DFT results

## Br-substituted R3m InGaZnO₄ (O-site fraction 1.56%, dopant density 7.7×10²⁰ cm⁻³), Ga and Zn in separate layers, periodic neutral dopants, site beside 1 Ga and 3 Zn, undoped r2SCAN lattice, no SOC
LAK on r2SCAN geometries results
remark: the same calculation in HSE06 missed its lab check
rise of the absorption edge (undoped host with as many electrons in rigid bands): 0.979 eV
optical effective mass (undoped host with as many electrons in rigid bands): 0.394 m_e
unscreened plasma energy (undoped host with as many electrons in rigid bands): 1.64 eV

## cubic ZnS (F-43m) doped with I on 3.12% of the S sites (8.0×10²⁰ cm⁻³), neutral dopants in a periodic supercell, undoped r2SCAN lattice parameters, without SOC
LAK on r2SCAN geometries results
remark: the same calculation in HSE06 missed its lab check
rise of the absorption edge (undoped host with as many electrons in rigid bands): 1.041 eV
optical effective mass (undoped host with as many electrons in rigid bands): 0.462 m_e
unscreened plasma energy (undoped host with as many electrons in rigid bands): 1.54 eV

## bulk InP (F-43m) in which 3.12% of the indium sites are occupied by mercury (impurity density 6.1×10²⁰ cm⁻³), periodically repeated neutral impurity, at the pure host's r2SCAN+rVV10 lattice constants, SOC not included
r2SCAN results
remark: the same calculation in HSE06 missed its lab check
rise of the absorption edge (undoped host with as many holes in rigid bands): 0.324 eV
optical effective mass (undoped host with as many holes in rigid bands): 0.512 m_e
unscreened plasma energy (undoped host with as many holes in rigid bands): 1.28 eV

## heavily magnesium-doped GaSb (F-43m, 1.1×10²¹ dopant atoms/cm³ on 6.25% of the gallium sites), periodically repeated neutral impurity, at the pure host's r2SCAN+rVV10 lattice constants, SOC not included
TASK on r2SCAN geometries results
remark: the same calculation in HSE06 missed its lab check
rise of the absorption edge: 0.790 eV
optical effective mass of the holes: 0.358 m_e
unscreened plasma energy: 2.06 eV

## MgZnO2 (Pmc21) with Ga on 6.25% of the Zn sites (1.3×10²¹ cm⁻³), ordered alloy, periodic array of neutral dopants, at the undoped r2SCAN lattice, no spin-orbit coupling
HSE06 on r2SCAN geometries results
remark: this method missed its lab check
rise of the absorption edge (undoped host with as many electrons in rigid bands): 1.117 eV
optical effective mass (undoped host with as many electrons in rigid bands): 0.488 m_e
unscreened plasma energy (undoped host with as many electrons in rigid bands): 1.93 eV

## bulk InSb (F-43m) in which 1.56% of the indium sites are occupied by tin (impurity density 2.3×10²⁰ cm⁻³), periodically repeated neutral impurity, at the pure host's r2SCAN+rVV10 lattice constants, SOC not included
LAK on r2SCAN geometries results
remark: the same calculation in HSE06 missed its lab check; the sampled k-points may miss some valleys
rise of the absorption edge (undoped host with as many electrons in jellium): 0.806 eV
optical effective mass (undoped host with as many electrons in jellium): 0.165 m_e
unscreened plasma energy (undoped host with as many electrons in jellium): 1.37 eV

## heavily tin-doped InAs (F-43m, 1.1×10²¹ dopant atoms/cm³ on 6.25% of the arsenic sites), periodically repeated neutral impurity, at the pure host's r2SCAN+rVV10 lattice constants, SOC not included
r2SCAN results
remark: the same calculation in HSE06 missed its lab check
rise of the absorption edge: 0.401 eV

## rutile GeO₂ (P42/mnm) with H/(H+O) = 2.08% (1.5×10²¹ cm⁻³), neutral dopants in a periodic supercell, undoped r2SCAN lattice parameters, without SOC
HSE06 on r2SCAN geometries results
remark: this method missed its lab check
rise of the absorption edge (undoped host with as many electrons in rigid bands): 1.543 eV
optical effective mass (undoped host with as many electrons in rigid bands): 0.471 m_e
unscreened plasma energy (undoped host with as many electrons in rigid bands): 2.09 eV

## GaSb (F-43m) with Sn on 6.25% of the Ga sites (1.1×10²¹ cm⁻³), periodic array of neutral dopants, at the undoped r2SCAN+rVV10 lattice, no spin-orbit coupling
r2SCAN results
remark: the same calculation in HSE06 missed its lab check; the sampled k-points may miss some valleys
rise of the absorption edge (undoped host with as many electrons in jellium): 0.699 eV
optical effective mass (undoped host with as many electrons in jellium): 0.204 m_e
unscreened plasma energy (undoped host with as many electrons in jellium): 2.73 eV

## silicon-doped γ-InSe, R3m, with Si substituting for 3.12% of the In atoms (5.3×10²⁰ /cm³), bulk vdW solid, neutral dopant array, site coordinated by 3 Se plus 1 In in the upper half of the layer (z), undoped-host lattice parameters from r2SCAN+rVV10, site point group 3m, SOC off
HSE06 on r2SCAN+rVV10 geometries results
remark: this method missed its lab check; another form is close in energy, and other methods may prefer it; the sampled k-points may miss some valleys
rise of the absorption edge (undoped host with as many electrons in jellium): 0.901 eV
optical effective mass (undoped host with as many electrons in jellium): 0.328 m_e
unscreened plasma energy (undoped host with as many electrons in jellium): 1.49 eV

## bulk InSb (F-43m) in which 3.12% of the indium sites are occupied by calcium (impurity density 4.5×10²⁰ cm⁻³), periodically repeated neutral impurity, at the pure host's r2SCAN+rVV10 lattice constants, SOC not included
TASK on r2SCAN geometries results
remark: the same calculation in HSE06 missed its lab check
rise of the absorption edge (undoped host with as many holes in rigid bands): 0.407 eV
optical effective mass (undoped host with as many holes in rigid bands): 0.362 m_e
unscreened plasma energy (undoped host with as many holes in rigid bands): 1.31 eV

## carbon-doped P6₃mc InN with 2.78% substitution on the indium sublattice (8.9×10²⁰ dopant atoms/cm³), neutral dopants repeated periodically, r2SCAN lattice constants of the undoped host, site symmetry m (C_s), SOC neglected
HSE06 on r2SCAN geometries results
remark: this method missed its lab check
rise of the absorption edge (undoped host with as many electrons in rigid bands): 1.732 eV
optical effective mass (undoped host with as many electrons in rigid bands): 0.383 m_e
unscreened plasma energy (undoped host with as many electrons in rigid bands): 1.79 eV